Simulation summary

Formula, System, Functional, Remark, Result
amorphous 4:1:1 indium-gallium-zinc oxide, "O atom (bonded to 3 In and 1 Zn at 1.94 to 2.20 Å), defect-free, melt-quenched sample 7", r2SCAN with semicore states, such values missed their lab check; a learned potential made the glass, quadrupole coupling C_Q of ¹⁷O -2.77 MHz
amorphous 2:3:1 indium-gallium-zinc oxide, "O atom (bonded to 3 In and 1 Ga; 3.89 Å from the defect) at an O vacancy holding one H (charge +1; as H on metal; the missing O was bonded to 2 In and 2 Ga; nearest metals In at 2.1 Å, Ga at 2.2 Å, Ga at 2.4 Å, In at 2.5 Å and Zn at 2.9 Å)", HSE06 on r2SCAN geometries, "such values missed their lab check; a learned potential made the glass; the sign means little, as η is near 1", quadrupole coupling C_Q of ¹⁷O -2.56 MHz
amorphous In-Ga-Zn oxide (In:Ga:Zn = 3:2:1), "O atom (bonded to 2 In and 2 Zn at 1.93 to 2.22 Å), defect-free, quenched sample 4", r2SCAN with semicore states, such values missed their lab check; a learned potential made the glass, quadrupole coupling C_Q of ¹⁷O 2.53 MHz
amorphous In-Ga-Zn oxide (In:Ga:Zn = 1:1:4), "O atom (bonded to 3 Zn; 2.98 Å from the defect) at an O vacancy with one H 2.9 Å away (charge -1; as H on metal; the missing O was bonded to 4 Zn; the metals nearest to the vacant site are Zn at 1.1 Å, Zn at 1.6 Å, Zn at 2.2 Å, Zn at 3.2 Å and Zn at 3.3 Å)", LAK on r2SCAN geometries, "such values missed their lab check; a learned potential made the glass; metals trap two of the electrons, and in HSE06 such forms are almost never as stable as charge +1; includes a lasting rearrangement of the glass", quadrupole coupling C_Q of ¹⁷O 4.03 MHz
amorphous In-Ga-Zn oxide (In:Ga:Zn = 1:4:1), "O atom (bonded to 2 Ga and 1 Zn at 1.88 to 1.97 Å), defect-free, quenched sample 6", r2SCAN with semicore states, such values missed their lab check; a learned potential made the glass, quadrupole coupling C_Q of ¹⁷O 2.43 MHz
amorphous 2:1:3 indium-gallium-zinc oxide, "O atom (bonded to 1 Ga and 3 Zn at 1.96 to 2.03 Å), defect-free, melt-quenched sample 6", r2SCAN with semicore states, such values missed their lab check; a learned potential made the glass, quadrupole coupling C_Q of ¹⁷O -3.16 MHz
amorphous ternary oxide containing indium and gallium in a mole ratio of 1 to 2, "O atom (bonded to 1 In and 2 Ga; to 2 In and 2 Ga without the defect; 2.96 Å from the defect) at an O vacancy holding one H (charge -1; as H on metal; the missing O was bonded to 3 Ga; nearest metals Ga at 1.6 Å, Ga at 2.1 Å, Ga at 2.9 Å, In at 3.1 Å and In at 3.4 Å)", HSE06 on r2SCAN geometries, "such values missed their lab check; a learned potential made the glass; metals trap two of the electrons, and in HSE06 such forms are almost never as stable as charge +1; includes a lasting rearrangement of the glass", quadrupole coupling C_Q of ¹⁷O 6.38 MHz
amorphous ternary oxide containing indium and zinc in a mole ratio of 1 to 5, "O atom (bonded to 1 In and 4 Zn; 1.79 Å from the defect) at an O vacancy holding two H (charge +2; as one H on metal and a hydroxyl; the missing O was bonded to 2 In and 2 Zn; nearest metals Zn at 1.8 Å, In at 2.4 Å, In at 2.4 Å, Zn at 2.8 Å and Zn at 3.6 Å)", HSE06 on r2SCAN geometries, "such values missed their lab check; a learned potential made the glass; the sign means little, as η is near 1", quadrupole coupling C_Q of ¹⁷O -2.56 MHz
amorphous Ga2O3, "O atom (bonded to 3 Ga; 3.63 Å from the defect) at interstitial H (charge +1; as a hydroxyl; nearest metals Ga at 2.4 Å, Ga at 2.5 Å, Ga at 2.7 Å, Ga at 3.0 Å and Ga at 3.5 Å)", HSE06 on r2SCAN geometries, such values missed their lab check; a learned potential made the glass; includes a lasting rearrangement of the glass, quadrupole coupling C_Q of ¹⁷O 5.52 MHz
amorphous 1:2:1 indium-gallium-zinc oxide, "O atom (bonded to 2 Ga and 1 Zn; 2.73 Å from the defect) at an O vacancy with one H 2.3 Å away (charge -1; as H on metal; the missing O was bonded to 1 In, 2 Ga and 1 Zn; the metals nearest to the vacant site are Ga at 1.6 Å, In at 1.7 Å, Ga at 2.5 Å, Zn at 2.6 Å and In at 3.7 Å)", LAK on r2SCAN geometries, "such values missed their lab check; a learned potential made the glass; metals trap two of the electrons, and in HSE06 such forms are almost never as stable as charge +1", quadrupole coupling C_Q of ¹⁷O 5.05 MHz
amorphous ternary oxide containing indium and zinc in a mole ratio of 5 to 1, "O atom (bonded to 3 In; 4.00 Å from the defect) at an O vacancy holding two H (charge +2; as one H on metal and a hydroxyl; the missing O was bonded to 3 In; nearest metals In at 2.0 Å, In at 2.3 Å, In at 2.7 Å, Zn at 2.8 Å and In at 3.5 Å)", DFT-r2SCAN, such values missed their lab check; a learned potential made the glass, quadrupole coupling C_Q of ¹⁷O 5.37 MHz; field-gradient asymmetry η 0.32
amorphous ternary oxide containing indium and gallium in a mole ratio of 3 to 1, "O atom (bonded to 3 In; 2.93 Å from the defect) at an O vacancy (charge +2; the missing O was bonded to 3 In; nearest metals In at 2.4 Å, In at 2.6 Å, In at 2.8 Å, In at 2.8 Å and Ga at 2.9 Å)", DFT-r2SCAN, such values missed their lab check; a learned potential made the glass, quadrupole coupling C_Q of ¹⁷O 5.19 MHz; field-gradient asymmetry η 0.39
a-InGaZnO4 at a low density of 5.24 g/cm³, "O atom (bonded to 2 Ga and 1 Zn; 3.59 Å from the defect) at interstitial H (charge +1; as a hydroxyl; nearest metals Zn at 2.5 Å, In at 2.7 Å, Zn at 3.0 Å, Zn at 3.1 Å and Ga at 3.4 Å)", LAK on r2SCAN geometries, such values missed their lab check; a learned potential made the glass; includes a lasting rearrangement of the glass, quadrupole coupling C_Q of ¹⁷O 3.31 MHz
amorphous ternary oxide containing indium and gallium in a mole ratio of 1 to 5, "O atom (bonded to 3 Ga; 3.10 Å from the defect) at an O vacancy holding one H (charge -1; as H on metal; the missing O was bonded to 3 Ga; nearest metals Ga at 1.6 Å, Ga at 1.8 Å, Ga at 2.5 Å, Ga at 3.4 Å and Ga at 3.6 Å)", LAK on r2SCAN geometries, "such values missed their lab check; a learned potential made the glass; metals trap two of the electrons, and in HSE06 such forms are almost never as stable as charge +1", quadrupole coupling C_Q of ¹⁷O 5.72 MHz
amorphous In-Zn oxide (In:Zn = 1:3), "O atom (bonded to 2 In and 1 Zn; 3.09 Å from the defect) at an O vacancy with one H 3.7 Å away (charge -1; as H on metal; the missing O was bonded to 4 Zn; the metals nearest to the vacant site are Zn at 1.3 Å, Zn at 1.7 Å, Zn at 1.7 Å, Zn at 2.8 Å and In at 3.3 Å)", HSE06 on r2SCAN geometries, "such values missed their lab check; a learned potential made the glass; it may ionize in a larger cell; metals trap two of the electrons, and in HSE06 such forms are almost never as stable as charge +1; includes a lasting rearrangement of the glass", quadrupole coupling C_Q of ¹⁷O 4.24 MHz
amorphous In-Zn oxide (In:Zn = 2:1), "O atom (bonded to 1 In and 3 Zn at 1.96 to 2.12 Å) (the higher in coupling of 2 such), defect-free, quenched sample 7", r2SCAN with semicore states, "such values missed their lab check; a learned potential made the glass; the sign means little, as η is near 1", quadrupole coupling C_Q of ¹⁷O 2.42 MHz